DFT (r2SCAN) run on amorphous phase of InGaZnO4 (270 K/ps quench), In atom (bonded to 6 O; to 5 O without the defect; 3.74 Å from the defect) at interstitial H (charge -1; as H on metal; nearest metals Zn at 1.6 Å, In at 1.9 Å, Zn at 2.9 Å, In at 3.1 Å and Ga at 3.2 Å) (remark: such values missed their lab check, which had only other elements; a learned potential made the glass; usually not the lowest form at this charge) finished: ¹¹⁵In C_Q = -286 MHz, asymmetry parameter of the nuclear quadrupole interaction = 0.44